{"compound": "MoPBr", "system": "atomically thin sheet", "method": "DFT-PBE", "a-axis lattice constant [Å]": 3.260, "distance between the outermost atomic planes [Å]": 3.419}
{"compound": "CuPt-ordered Ga2PAs", "space_group": "R3m", "system": "Cd_Ga center (next to 3 As and 1 P), 1/14 substitution", "method": "DFT-PBE", "a-axis lattice constant [Å]": 3.983, "unit cell dimension c [Å]": 19.72, "mean distance between the dopant and its 4 nearest neighbours [Å]": 2.576, "relative change in mean atomic volume [%]": 1.396}